Calculated properties

formula, case, theory, remark, result
gas-phase reaction GeMe4 + NH3 → GeMe3(NH2) + CH4, -, ωB97M(2)//PBE0-D3(BJ), not checked against measurements; the barrier from the reactants' complex may be much higher, single-step enthalpy of the transition state relative to separated reactants at 298 K 234.6 kJ/mol
interstitial H in amorphous InGaZnO4 of low density (5.24 g/cm³), "168-atom sample no. 3, Fermi level at the conduction band minimum, against ½H2", HSE, a learned potential made the glass; not checked against measurements, "E_form (q = +1, most stable site) -1.18 eV; defect formation energy at the lowest-energy site (q = -1, only the hydride counted for q = -1) 0.19 eV; energy of formation at the most favourable site as a hydroxyl group with two neighbouring trapped electrons (charge -1) -0.74 eV"
amorphous Ga-Zn oxide (Ga:Zn = 1:5), "Zn atom (neighbours O at 1.92, 1.97, 2.05 and 2.08 Å; nearest metal Zn at 2.87 Å; 4.37 Å from the defect) at an O vacancy (charge +1; the missing O was bonded to 4 Zn; nearest metals Zn at 2.0 Å, Zn at 2.0 Å, Zn at 2.1 Å, Zn at 2.2 Å and Zn at 2.8 Å)", HSE06 on r²SCAN geometries, a learned potential made the glass; it may ionize in a larger cell; this form is never the stable one in HSE06, Ns↑ − Ns↓ in the atom's PAW sphere 0.005 electrons; on-site p spin magnetisation within the PAW radius 0.002 electrons; local d spin magnetization in the PAW sphere 0.000 electrons
elementary step NH3(ads) + Br(ads) → NH2(ads) + HBr(ads) on the Al-terminated (110) surface of Al3Ta, -, optB88-vdW//rev-vdW-DF2, the same calculation in rev-vdW-DF2 missed its lab check; a lower minimum lies just before the saddle, energy barrier measured from the isolated adsorbed reactants 1.41 eV
"initially bare Pd(111), after adsorbing 22.9 H per nm²", "removal of one surface atom as Pd(g), 0.79 nm² cell", rev-vdW-DF2//r²SCAN+rVV10, not checked against measurements; an upper bound; its electronic state is in doubt; r2SCAN+rVV10's magnetism here may be an artefact, "removal energy at the easiest site found, with any ligands taken from the surface 5.24 eV"
Σ5 (210)[001] symmetric tilt CSL boundary in L1₂ Al3Sc with Sc substituted by Ti, 1 solute atom per 1.12 nm², RPBE, not checked against measurements, "Rice-Wang strengthening energy per solute atom (positive = strengthening, negative = embrittling), solute in its most stable site on either fracture surface -0.08 eV"
"RuF2/RuSi(110) (CsCl-type, Ru/Si-terminated)", -, optB88-vdW//rev-vdW-DF2, the same calculation in rev-vdW-DF2 missed its lab check, formation energy referenced to solid Ru and gas-phase HF and H2 0.62 eV
OH⁻-mediated Ti–O bond cleavage in the Ti(OH)3-OSi(OH)3 cluster model of titanium silicate in aqueous solution, "with 3 extra water molecules treated explicitly, 1 mol L⁻¹ etchant, via hydrolysis", PBE0-D3(BJ)/SMD//B3LYP-D4, "this method missed its lab check; includes the metal's uptake of water; the metal may hold too few waters; forms with a further bridge, which can be much lower, were left out", ΔGRC relative to isolated reactants (T = 25 °C) -57.2 kJ/mol; Gibbs free energy of the product complex relative to the separated reactants at 25 °C -35.3 kJ/mol